Q: What does r²SCAN give for La2SbSe (P4/mmm)?
A: The V/N is 32.0 Å^3/atom.

Q: What does r²SCAN+D3(BJ)-ATM give for Zn3AuPt2 (P4/mmm, No. 123) (P = 3 GPa)?
A: The V/N is 14.3 Å^3/atom.